First-principles data

Compound	Case	Theory	Remark	A<sub>iso</sub>(¹⁷⁷Hf) [MHz]	¹⁷⁷Hf dipolar HFC A<sub>dip</sub> (A∥ = A<sub>iso</sub> + 2A_dip) [MHz]
m-HfO<sub>2</sub>	Lu–S defect pair (Lu<sub>Hf</sub>–S<sub>O</sub>), charge 0, spin 1/2, on the O site with 3 Hf at a mean 2.08 Å, about C1 symmetry, nucleus: Hf with 6 O at 2.07 to 2.19 Å and 1 S at 2.46 Å, 2.46 Å from the atom with the most spin	r2SCAN on HSE06 geometries	this charge is never the stable one; the isotropic part lacks core polarization	-16.6	-0.85